Simulation summary

formula, system, theory, remark, result
Mo-doped Ru(0001)/bilayer graphene coincidence interface, "one solute atom per 0.82 nm², matched at 13:16 surface cells, rotated by 13.9°, graphene strained by -1% and -1%", rev-vdW-DF2, "the same calculation in r2SCAN missed its lab check; an idealized interface, with no sites tried inside the graphene", Rice-Wang cohesion enhancement per segregant atom on the graphene fracture face (negative values indicate embrittlement) 6.94 eV
Ta-for-Al substitution at the Σ5 (310)[001] symmetric tilt grain boundary in RhAl of CsCl type, one solute per 0.84 nm² of boundary area, r²SCAN, not checked against measurements, "Rice-Wang change in cleavage work per impurity atom (negative when embrittling), impurity left in place on cleavage 0.57 eV; change in work of separation per unit area (solute left in its as-cleaved position) 0.11 J m⁻²; FS segregation energy of the solute from a substitutional site in bulk RhAl, solute remaining at the site exposed by cleavage (negative = bound) -0.50 eV"
C on a Si site at the Si-terminated NiSi2(111)/N-terminated TiN(111) coincidence interface, "1 solute per 0.88 nm², 7:12 surface unit cell match, twist angle 10.9°, TiN strain -2.8% and -2.8%", r²SCAN, "this method missed its lab check; an idealized interface, with no sites tried inside the TiN; the fracture surfaces are metastable; the conductor would break within itself first", "Rice-Wang change in cleavage work per impurity atom (negative when embrittling), impurity left on the NiSi2 side of the cleaved interface -1.20 eV; areal change in work of separation caused by the solute (negative if embrittling), solute on the NiSi2 fracture surface -0.22 J m⁻²"
Ti substituting for Al at the coincidence interface of Al3Sc(111) with two sheets of graphene, "one solute atom per 0.87 nm², matched at 3:16 surface cells, rotated by 30°, graphene strained by 1.8% and 1.8%", rev-vdW-DF2, "the same calculation in r2SCAN missed its lab check; an idealized interface, with no sites tried inside the graphene", "Rice-Wang change in cleavage work per impurity atom (negative when embrittling), impurity left on the Al3Sc side of the cleaved interface 0.03 eV"
F impurity at the bcc-W Σ19(116)[1-10] STGB, one solute per 0.62 nm² of boundary area, r²SCAN, only its sign was checked against measurements; the host has moments that may be an artifact, "change in Griffith work of interfacial separation per solute atom (Rice-Wang, negative if embrittling), solute at the energetically preferred site on either fracture surface -3.33 eV; change in work of separation per unit area (solute at its most stable site on either fracture surface) -0.86 J m⁻²"
Pt at the Mo(110)/TiN(111) coincidence interface with Ti-terminated TiN, "1 solute per 0.98 nm², 14:13 surface unit cell match, twist angle 0.8°, TiN strain 0.2% and -2.7%", r²SCAN, "this method missed its lab check; an idealized interface, with no sites tried inside the TiN", "Rice-Wang change in cleavage work per impurity atom (negative when embrittling), impurity left on the TiN side of the cleaved interface -0.44 eV; areal change in work of separation caused by the solute (negative if embrittling), solute on the TiN fracture surface -0.07 J m⁻²"
W substituting for Mo at the (114)[1-10] symmetric tilt grain boundary in C11b MoSi2, one solute atom per 0.81 nm², r²SCAN, not checked against measurements; the host has moments that may be an artifact; the fracture surfaces are metastable, "Rice-Wang change in cleavage work per impurity atom (negative when embrittling), impurity left in place on cleavage 0.30 eV; change in work of separation per unit area (solute left in its as-cleaved position) 0.06 J m⁻²; FS segregation energy of the solute from a substitutional site in bulk MoSi2, solute remaining at the site exposed by cleavage (negative = bound) 0.32 eV"
Cu substituting for Ir at the coincidence interface of IrAl(110) with Ta-terminated WC-type TaN(0001), "one solute atom per 1.14 nm², matched at 9:16 surface cells, rotated by 5.9°, TaN strained by -0.4% and -4.2%", r²SCAN, "this method missed its lab check; an idealized interface, with no sites tried inside the TaN; the host has moments that may be an artifact; the conductor would break within itself first", "Rice-Wang change in cleavage work per impurity atom (negative when embrittling), impurity left on the TaN side of the cleaved interface 0.27 eV; areal change in work of separation caused by the solute (negative if embrittling), solute on the TaN fracture surface 0.04 J m⁻²"
Al substituting for Mo at the coincidence interface of tetragonal MoSi2(110) with Ta-terminated WC-type TaN(0001), "one solute atom per 0.71 nm², matched at 4:9 surface cells, rotated by 0.1°, TaN strained by 2.8% and 2.5%", r²SCAN, "this method missed its lab check; an idealized interface, with no sites tried inside the TaN; the host has moments that may be an artifact; the conductor would break within itself first", "Rice-Wang change in cleavage work per impurity atom (negative when embrittling), impurity left on the TaN side of the cleaved interface -0.70 eV; areal change in work of separation caused by the solute (negative if embrittling), solute on the TaN fracture surface -0.16 J m⁻²"
Mo_Si substitutional defect at the (131) twin boundary in C54-type TiSi2, "one impurity atom per 0.73 nm², a being the shortest cell edge and c the longest", PBEsol, not checked against measurements, "change in Griffith work of interfacial separation per solute atom (Rice-Wang, negative if embrittling), solute at the energetically preferred site on either fracture surface 0.14 eV"
Ag at the coincidence interface of Ir(111) with Si-terminated 3C-SiC(111), "one solute atom per 0.77 nm², matched at 4:3 surface cells, rotated by 30°, SiC strained by 1.9% and 1.9%", r²SCAN, "this method missed its lab check; an idealized interface, with no sites tried inside the SiC; the conductor would break within itself first", "Δ(2γ_int) per solute atom in the Rice-Wang model, solute on the Ir fracture surface (negative = embrittling) -0.46 eV; change in work of separation per area for cleavage that leaves the solute on iridium -0.10 J m⁻²"
interstitial Al at the Σ5 (210)[001] symmetric tilt grain boundary in rock-salt TiN, one solute per 0.80 nm² of boundary area, r²SCAN, not checked against measurements, "change in Griffith work of interfacial separation per solute atom (Rice-Wang, negative if embrittling), solute at the energetically preferred site on either fracture surface -1.11 eV; change in work of separation per unit area (solute at its most stable site on either fracture surface) -0.22 J m⁻²; ΔE_seg,surf vs interstitial site in bulk TiN, most stable site on either fracture surface, negative if bound -8.46 eV"
Cr-doped Σ11 (113)[1-10] symmetric tilt grain boundary in fcc Rh, one solute per 0.84 nm² of boundary area, PBEsol, only its sign in r2SCAN was checked against measurements, "change in Griffith work of interfacial separation per solute atom (Rice-Wang, negative if embrittling), solute at the energetically preferred site on either fracture surface -0.08 eV"
interfacial Mg at coincident Cu(111)/w-AlN(0001) (Al-terminated), "1 solute per 0.72 nm², 13:9 surface unit cell match, twist angle 13.9°, AlN strain -2.2% and -2.2%", RPBE, "the same calculation in r2SCAN missed its lab check; an idealized interface, with no sites tried inside the AlN; the conductor would break within itself first", "Δ(2γ_int) per solute atom in the Rice-Wang model, solute on the Cu fracture surface (negative = embrittling) -0.22 eV"
Cu (fcc) sigma-3 (111)[1-10] symmetric tilt grain boundary containing Te, one solute per 0.66 nm² of boundary area, RPBE, only its sign in r2SCAN was checked against measurements, "change in Griffith work of interfacial separation per solute atom (Rice-Wang, negative if embrittling), solute at the energetically preferred site on either fracture surface -2.28 eV"
W on the Al site at the coincidence interface between NiAl(110) and O-terminated α-quartz SiO2(0001), "1 solute per 1.74 nm², 15:8 surface unit cell match, twist angle 30°, SiO2 strain 2.9% and 0.8%", RPBE, "the same calculation in r2SCAN missed its lab check; an idealized interface, with no sites tried inside the SiO2; the partner has distorted; the conductor would break within itself first; the fracture surfaces are metastable; the bare oxygen-rich face may have a lower form", "Rice-Wang change in cleavage work per impurity atom (negative when embrittling), impurity left on the NiAl side of the cleaved interface 0.22 eV"